| Crystal | System | Functional | Remark | Intrinsic E$_{c}$ from the steepest slope of the path (forward) [MV/cm] | Intrinsic E$_{c}$ from the steepest slope of the path (backward) [MV/cm] |
|---|---|---|---|---|---|
| vacancy-compensated Mn-doped Pca2₁ Hf$_{0.5}$Zr$_{0.5}$O$_{2}$, Mn on 6.25% of cation sites and vacancies on 3.12% of O sites | no applied stress, one quasirandom Hf$_{15}$Zr$_{15}$Mn$_{2}$O$_{62}$ supercell, single-domain homogeneous reversal, Pbcm-mediated, O crossing from one side of the cation planes to the other | DFT (PBEsol) | the same calculation in r2SCAN+rVV10 missed its lab check; real films switch at far lower fields | 16.2 | 16.3 |
| polar orthorhombic (Pca21) HfO2 with Sc on 6.25% of the cation sites and compensating vacancies on 1.56% of the O sites | stress-free, one quasi-random Hf30Sc2O63 cell, uniform polarization reversal with the polar and spacer layers swapping roles | r2SCAN meta-GGA | the same calculation in r2SCAN+rVV10 missed its lab check; another path to the same state is lower; real films switch at far lower fields | 19.4 | 13.1 |
| wz-GaN with a cation-site Lu concentration of 8.33% | ε = +1% (biaxial), (0001) film, Ga$_{44}$Lu$_{4}$N$_{48}$ SQS supercell, collective wurtzite-to-wurtzite inversion via the layered-hexagonal geometry | r2SCAN+rVV10 | this method missed its lab check; real films switch at far lower fields | 37.8 | 37.8 |
| polar orthorhombic (Pca21) Hf0.5Zr0.5O2 with Sc on 6.25% of the cation sites and compensating vacancies on 1.56% of the O sites | (111) film at 0% biaxial strain, one quasi-random Hf15Zr15Sc2O63 cell, uniform polarization reversal with oxygen crossing the cation planes, through Pbcm | r2SCAN meta-GGA | the same calculation in r2SCAN+rVV10 missed its lab check; real films switch at far lower fields | 17.8 | 17.4 |
| charge-compensated Al/Sc co-doped polar orthorhombic ZrO$_{2}$ (Pca2_1) with Al on 3.12% and Sc on 3.12% of cation sites and vacancies on 1.56% of O sites | stress-free, one SQS (Zr$_{30}$AlScO$_{63}$), homogeneous switching, polar layers become spacers and spacers become polar | r2SCAN+rVV10 | this method missed its lab check; real films switch at far lower fields | 6.9 | 5.3 |
| polar orthorhombic (Pca21) HfO2 with Dy on 6.25% of the cation sites and compensating vacancies on 1.56% of the O sites | stress-free, one quasi-random Hf30Dy2O63 cell, uniform polarization reversal with oxygen crossing the cation planes, through Pbcm | DFT-LDA | the same calculation in r2SCAN+rVV10 missed its lab check; real films switch at far lower fields | 19.4 | 18.7 |
| vacancy-compensated Al-doped Pca2₁ HfO$_{2}$, Al on 6.25% of cation sites and vacancies on 1.56% of O sites | (111) film with ε$_{xx}$ = ε$_{yy}$ = -1% in the film plane, one Hf$_{30}$Al$_{2}$O$_{63}$ SQS supercell, homogeneous reversal via space group Pbcm, O atoms traversing the cation planes | DFT (PBEsol) | the same calculation in r2SCAN+rVV10 missed its lab check; real films switch at far lower fields | 19.1 | 16.4 |
| wurtzite Al$_{0.75}$Sc$_{0.25}$N with Be on 18.8% of the cation sites and compensating vacancies on 6.25% of the N sites | zero stress, one Al$_{27}$Sc$_{12}$Be$_{9}$N$_{45}$ SQS supercell, coherent switching path through the planar layered-hexagonal structure | r2SCAN+rVV10 | this method missed its lab check; real films switch at far lower fields | 13.4 | 14.1 |
| Ti-alloyed polar Pca2₁ HfO$_{2}$ with Ti on 6.25% of cation sites | (111)-oriented film at 0% epitaxial strain, biaxial, one Hf$_{30}$Ti$_{2}$O$_{64}$ special quasirandom structure, uniform switching through the t-phase | DFT-LDA | the same calculation in r2SCAN+rVV10 missed its lab check; the tetragonal structure is distorted; real films switch at far lower fields | 17.8 | 20.6 |
| wz-GaN with a cation-site Sc concentration of 33.3% | ε = 0% (biaxial), (0001) film, Ga$_{32}$Sc$_{16}$N$_{48}$ SQS supercell, collective wurtzite-to-wurtzite inversion via the layered-hexagonal geometry | DFT (PBEsol) | the same calculation in r2SCAN+rVV10 missed its lab check; real films switch at far lower fields | 24.0 | 24.1 |
| Zn-Ta co-doped wurtzite GaN with 8.33% Zn and 4.17% Ta on the cation sites | zero stress, one Ga$_{42}$Zn$_{4}$Ta$_{2}$N$_{48}$ SQS supercell, coherent switching path through the planar layered-hexagonal structure | r2SCAN+rVV10 | this method missed its lab check; real films switch at far lower fields | 33.9 | 34.8 |
| Ce-alloyed polar Pca2₁ HfO$_{2}$ with Ce on 6.25% of cation sites | (001)-oriented film at -1% epitaxial strain, biaxial, one Hf$_{30}$Ce$_{2}$O$_{64}$ special quasirandom structure, uniform switching through the t-phase | DFT (PBEsol) | the same calculation in r2SCAN+rVV10 missed its lab check; real films switch at far lower fields | 15.7 | 15.0 |
| polar orthorhombic (Pca21) HfO2 with Ba on 3.12% of the cation sites and compensating vacancies on 1.56% of the O sites | (111) film at +2% biaxial strain, one quasi-random Hf31BaO63 cell, uniform polarization reversal with oxygen crossing the cation planes, through Pbcm | r2SCAN+rVV10 | this method missed its lab check; real films switch at far lower fields | 18.7 | 17.0 |
| Ti-alloyed polar Pca2₁ Hf$_{0.5}$Zr$_{0.5}$O$_{2}$ with Ti on 9.38% of cation sites | no applied stress, one quasirandom Zr$_{15}$Hf$_{14}$Ti$_{3}$O$_{64}$ supercell, single-domain homogeneous reversal, Pbcm-mediated, O crossing from one side of the cation planes to the other | r2SCAN meta-GGA | the same calculation in r2SCAN+rVV10 missed its lab check; real films switch at far lower fields | 14.4 | 14.4 |
| polar orthorhombic (Pca21) ZrO2 with Lu on 6.25% of the cation sites and Ta on 6.25% of the cation sites | stress-free, one quasi-random Zr28Lu2Ta2O64 cell, uniform polarization reversal through the tetragonal structure | r2SCAN+rVV10 | this method missed its lab check; probably an upper bound; real films switch at far lower fields | 11.3 | 10.1 |
| Zn-Si co-doped wurtzite GaN with 4.17% Zn and 4.17% Si on the cation sites | zero stress, one Ga$_{44}$Zn$_{2}$Si$_{2}$N$_{48}$ SQS supercell, coherent switching path through the planar layered-hexagonal structure | r2SCAN+rVV10 | this method missed its lab check; real films switch at far lower fields | 41.6 | 42.1 |
| polar o-ZrO$_{2}$ co-doped on the cation sublattice with Al (12.5%) and Nb (12.5%) | stress-free, one SQS (Zr$_{24}$Al$_{4}$Nb$_{4}$O$_{64}$), homogeneous switching, polar layers become spacers and spacers become polar | r2SCAN+rVV10 | this method missed its lab check; real films switch at far lower fields | 5.8 | 5.2 |
| wurtzite AlN carrying Be on the cation sublattice at 8.33% site occupancy and O on the anion sublattice at 8.33% site occupancy | zero stress, one Al$_{44}$Be$_{4}$N$_{44}$O$_{4}$ SQS supercell, coherent switching path through the planar layered-hexagonal structure | r2SCAN meta-GGA | the same calculation in r2SCAN+rVV10 missed its lab check; real films switch at far lower fields | 31.7 | 30.8 |
| polar orthorhombic (Pca21) Hf0.5Zr0.5O2 | (001) film at +1% biaxial strain, one quasi-random Hf16Zr16O64 cell, uniform polarization reversal with oxygen crossing the cation planes, through Pbcm | r2SCAN+rVV10 | this method missed its lab check; real films switch at far lower fields | 15.4 | 15.5 |
| wurtzite GaN with In on 4.17% of the cation sites | stress-free, one quasi-random Ga46In2N48 cell, uniform polarization reversal through the layered hexagonal structure | r2SCAN meta-GGA | the same calculation in r2SCAN+rVV10 missed its lab check; real films switch at far lower fields | 38.4 | 38.3 |
| vacancy-compensated Mg-doped Pca2₁ HfO$_{2}$, Mg on 3.12% of cation sites and vacancies on 1.56% of O sites | (001) film with ε$_{xx}$ = ε$_{yy}$ = -1% in the film plane, one Hf$_{31}$MgO$_{63}$ SQS supercell, homogeneous reversal via space group Pbcm, O atoms traversing the cation planes | r2SCAN+rVV10 | this method missed its lab check; real films switch at far lower fields | 17.6 | 17.5 |
| wurtzite GaN with Ca on 25% of the cation sites and Si on 25% of the cation sites | stress-free, one quasi-random Ga24Ca12Si12N48 cell, uniform polarization reversal through the layered hexagonal structure | r2SCAN meta-GGA | the same calculation in r2SCAN+rVV10 missed its lab check; real films switch at far lower fields | 37.5 | 50.0 |
| wurtzite GaN with Zn on 6.25% of the cation sites and compensating vacancies on 2.08% of the N sites | zero stress, one Ga$_{45}$Zn$_{3}$N$_{47}$ SQS supercell, coherent switching path through the planar layered-hexagonal structure | DFT (PBEsol) | the same calculation in r2SCAN+rVV10 missed its lab check; real films switch at far lower fields | 40.0 | 40.2 |
| polar orthorhombic (Pca21) HfO2 with La on 12.5% of the cation sites and F on 6.25% of the anion sites | stress-free, one quasi-random Hf28La4O60F4 cell, uniform polarization reversal through the tetragonal structure | DFT-LDA | the same calculation in r2SCAN+rVV10 missed its lab check; the tetragonal structure is distorted; real films switch at far lower fields | 18.3 | 11.8 |
| polar orthorhombic (Pca21) ZrO2 with Ba on 9.38% of the cation sites and compensating vacancies on 4.69% of the O sites | stress-free, one quasi-random Zr29Ba3O61 cell, uniform polarization reversal with oxygen crossing the cation planes, through Pbcm | DFT (PBEsol) | the same calculation in r2SCAN+rVV10 missed its lab check; the polar phase is strongly distorted; includes an atom's hop to another site; real films switch at far lower fields | 21.1 | 13.3 |
| polar orthorhombic (Pca21) Hf0.5Zr0.5O2 with Y on 12.5% of the cation sites and Ta on 12.5% of the cation sites | stress-free, one quasi-random Hf12Zr12Y4Ta4O64 cell, uniform polarization reversal through the tetragonal structure | r2SCAN meta-GGA | the same calculation in r2SCAN+rVV10 missed its lab check; real films switch at far lower fields | 9.2 | 10.8 |
| Ce-alloyed polar Pca2₁ Hf$_{0.25}$Zr$_{0.75}$O$_{2}$ with Ce on 3.12% of cation sites | stress-free, one Zr$_{24}$Hf$_{7}$CeO$_{64}$ SQS, homogeneous ferroelectric reversal along the tetragonal-mediated path | r2SCAN meta-GGA | the same calculation in r2SCAN+rVV10 missed its lab check; real films switch at far lower fields | 11.0 | 11.2 |
| wurtzite Al0.67Sc0.33N with Zn on 6.25% of the cation sites and compensating vacancies on 2.08% of the N sites | stress-free, one quasi-random Al29Sc16Zn3N47 cell, uniform polarization reversal through the layered hexagonal structure | r2SCAN meta-GGA | the same calculation in r2SCAN+rVV10 missed its lab check; real films switch at far lower fields | 14.0 | 12.5 |
| vacancy-compensated Sc-doped Pca2₁ ZrO$_{2}$, Sc on 6.25% of cation sites and vacancies on 1.56% of O sites | (111) film with ε$_{xx}$ = ε$_{yy}$ = -1% in the film plane, one Zr$_{30}$Sc$_{2}$O$_{63}$ SQS supercell, homogeneous reversal via space group Pbcm, O atoms traversing the cation planes | r2SCAN+rVV10 | this method missed its lab check; real films switch at far lower fields | 14.6 | 13.9 |
| Ge-alloyed polar Pca2₁ ZrO$_{2}$ with Ge on 6.25% of cation sites | (111)-oriented film at 0% epitaxial strain, biaxial, one Zr$_{30}$Ge$_{2}$O$_{64}$ special quasirandom structure, uniform switching in which polar layers become spacers and vice versa | DFT (PBEsol) | the same calculation in r2SCAN+rVV10 missed its lab check; real films switch at far lower fields | 6.4 | 6.4 |
| silicon-doped Pca2_1 ZrO$_{2}$ (6.25% of cation sites) with the dopants filling neighbouring cation planes perpendicular to the polar c axis successively | σ = 0, Zr$_{30}$Si$_{2}$O$_{64}$ cell, uniform +P → tetragonal → −P switching | r2SCAN meta-GGA | the same calculation in r2SCAN+rVV10 missed its lab check; real films switch at far lower fields | 19.5 | 18.4 |
| Ti-alloyed polar Pca2₁ Hf$_{0.5}$Zr$_{0.5}$O$_{2}$ with Ti on 25% of cation sites | no applied stress, one quasirandom Hf$_{12}$Zr$_{12}$Ti$_{8}$O$_{64}$ supercell, single-domain homogeneous reversal, Pbcm-mediated, O crossing from one side of the cation planes to the other | DFT-LDA | the same calculation in r2SCAN+rVV10 missed its lab check; real films switch at far lower fields | 13.9 | 13.7 |